Within HSE06+D3, Li₄Be₂P₂Se (space group P3̄m1, #164) is found to have a mean atomic volume of 13.5 Å³ per atom.